Computed values

compound; space group; system; functional; result
PtNa2H6; Fm-3m; gap: HSE06; the Bethe-Salpeter equation (on r2SCAN's bands, from HSE06's gap); photon energy of the first bright exciton (counted from HSE06's gap) 4.81 eV
cesium hexafluoroaurate; R-3; -; DD-r2SCANH with spin-orbit coupling; excess of the least direct gap over the band gap by DD-r2SCANH 0.09 eV